Simulation summary

## trigonal Ba<sub>6</sub>GaSb<sub>2</sub> (P31m), neutral interstitial O atom, 27-atom simulation cell
DFT-HSE06 results
electronic DOS in a window of about ±0.4 eV centered on the Fermi energy: 0.540 states/eV per atom

## Ta2NbSiC4 (P3m1), (11-20) surface, 4.9 Å film
DFT-HSE06 results
work function φ: 4.08 eV

## rhombohedral Ti<sub>3</sub>In<sub>2</sub> (R-3m), (0001) surface plane, film 4.9 angstroms in thickness
DFT-HSE06 results
net magnetization: 0.75 Bohr magnetons per atom

## orthorhombic barium magnesium tetrafluoride (Cmcm), (010) surface plane, film 7.2 angstroms in thickness
DFT-PBEsol results
γ<sub>surf</sub>: 0.27 J/m2

## AuGa, slab model of the (10-10) surface, thickness: approx. 10 Å
DFT-r2SCAN results
work function φ: 4.29 eV

## hexagonal Mg<sub>3</sub>La<sub>3</sub>Ir<sub>2</sub>Au (P-62m)
vdW-DF-cx results
electronic DOS in a window of about ±0.2 eV centered on the Fermi energy: 0.699 states/eV per atom

## tetragonal TiTa<sub>2</sub>Si<sub>2</sub> (P4/mbm), (100) surface plane, film 13.2 angstroms in thickness
optB88-vdW results
remark: doubtful: it includes the strain energy of another functional's geometry
γ<sub>surf</sub>: 2.88 J/m2

## orthorhombic TiIr (Cmcm), (010) surface plane, film 8.2 angstroms in thickness
r2SCAN+SOC results
remark: doubtful: the cells may differ in a second way, such as a distortion that only some of them made, so their differences needn't come from the stated change
electronic DOS in a window of about ±0.4 eV centered on the Fermi energy: 0.906 states/eV per atom

## trigonal AgAl<sub>5</sub> (P3m1), neutral Al interstitial, 48-atom simulation cell
r2SCAN+SOC results
electronic DOS in a window of about ±0.4 eV centered on the Fermi energy: 0.355 states/eV per atom

## tetragonal InGa<sub>5</sub>Al<sub>2</sub>N<sub>8</sub> (P-4m2), substitutional Si impurity at the N site (next to 1 Al and 3 Ga), 1 of 16 replaced
optB86b-vdW results
computed E<sub>LUMO</sub> − E<sub>HOMO</sub>: 0.000 eV

## tetragonal TiRh<sub>5</sub>Zn<sub>2</sub> (I4/mmm), (100) surface plane, film 7.8 angstroms in thickness
HSE12 results
remark: doubtful: it includes the strain energy of another functional's geometry
γ<sub>surf</sub>: 2.24 J/m2

## triclinic CrTiVSe<sub>4</sub> (P1)
DFT-HSE06 results
remark: doubtful
largest single-site spin moment (m<sub>max</sub>): 3.193 μB